DFT results

In3AlAs4 (P-43m), Nb on In's site, an ordered alloy by HSE06 -> distance from the Nb atom to its nearest neighbour, As (charge +2) 2.49 Å, displacement of the Nb atom from the lattice site (charge +2) 0.02 Å
As2Se3 (#12), Nb replacing As, 4i Wyckoff site, 6 Se neighbours, mean distance 2.68 Å by r2SCAN+rVV10 -> distance from the Nb atom to its nearest neighbour, As (charge -2) 2.59 Å, displacement of the Nb atom from the lattice site (charge -2) 0.62 Å